Formula & Space group & Case & Theory & Remark & Result & experiment \\
\hline
Sc6TeO12 & R-3 & - & HSE06 & - & theoretical direct band gap 5.533 eV & - \\
CS14 & R-3m & external pressure of 2 GPa & HSE06+D3 & - & theoretical direct band gap 3.488 eV & - \\
WO3 & P-421m & - & PBEsol & - & theoretical direct band gap 1.088 eV & WO3 (P21/c): smallest direct gap = 3.5 eV (direct optical gap, photoelectrochemical) \\
C6H8B2O4 & P-1 & +2.4% biaxial strain in the (010) plane & r²SCAN+D3(BJ) & - & theoretical direct band gap 3.587 eV & - \\
Be4Cd2Se3Te3 & P3m1 & - & r2SCAN & - & theoretical direct band gap 0.922 eV & - \\
Sr2Ca2MgCdP4 & Cm & -1% uniaxial strain along [100] & HSE06 & - & theoretical direct band gap 2.096 eV & - \\
Cu2MgSiSSe3 & Cm & - & HSE06 & - & theoretical direct band gap 2.218 eV; direction-averaged hole mass mh (harmonic mean) 0.508 m_e & - \\
TlInF6 & R-3 & - & HSE06 & - & theoretical direct band gap 4.679 eV & - \\
Ag2SiS3 & P21/c & - & ωB97X & - & theoretical direct band gap 7.512 eV & - \\
C4H6O2 & P21/c & - & GW (G₀W₀@PBE) & - & theoretical direct band gap 8.641 eV & - \\
Cs2TeAt6 & I4/mmm & - & DD-RSH-CAM & - & theoretical direct band gap 2.098 eV & - \\
TlGeBiI6 & P312 & in the CsGeBiI6 lattice & HSE06 & - & theoretical direct band gap 2.752 eV & - \\
Zn3Hg3Se4Te2 & P3m1 & - & r2SCAN & doubtful: the gap is so narrow that the bands may be crossed or inverted & theoretical direct band gap 0.059 eV & - \\
CsRbAgBi & Ama2 & - & DD-r²SCANH & - & theoretical direct band gap 1.572 eV & - \\
SnBrI & Pnma & +0.5% biaxial strain in the (001) plane & DD-PBE0 & - & theoretical direct band gap 3.207 eV & - \\
C4H7BrINS2 & Cc & external pressure of 12 GPa & SCAN & - & theoretical direct band gap 2.461 eV & - \\
MgZn4SSe4 & R3m & - & HSE06 & - & theoretical direct band gap 2.604 eV & - \\
Sn2GaAlBa2H2 & P3m1 & - & HSE06 & - & theoretical direct band gap 1.046 eV & - \\
Zr2N2O & I4/mmm & biaxially strained by +3% in the (100) plane & evGW0@r²SCAN & - & theoretical direct band gap 3.127 eV & - \\
orpiment (As2S3) & - & biaxially strained by +2% in the (010) plane & LMBJ & - & theoretical direct band gap 2.739 eV & unstrained As2S3 (phase not stated): smallest direct gap = 2.8 eV (single crystal, absorption) \\
TlSeS & P21/c & - & HSE06 & - & theoretical direct band gap 1.826 eV; direction-averaged hole mass mh (harmonic mean) 0.465 m_e & - \\
PbCd5S3Se3 & P3m1 & - & HSE06@PBE & - & theoretical direct band gap 1.698 eV & - \\
Xe & Fm-3m & - & rVV10 & - & theoretical direct band gap 5.716 eV & Xe (solid, Fm-3m): band gap = 9.3 eV (55 K) \\
beta-As2Te3 & R-3m & +1.6% uniaxial strain along [0001] & r²SCAN+D3(BJ) & - & theoretical direct band gap 0.369 eV & unstrained As2Te3 (C2/m): band gap = 1.0 eV (298 K) \\